Simulation summary

Ta at the Σ9 (111)/(-1-15) asymmetric [1-10] tilt boundary of an fcc Cu bicrystal, solute at the Cu site with the most free volume, 1 atom per 1.00 nm²
functional: DFT-r2SCAN
remark: this method missed its lab check
E_seg vs. substitutional solute in bulk Cu (E_seg < 0: segregation favored): -0.47 eV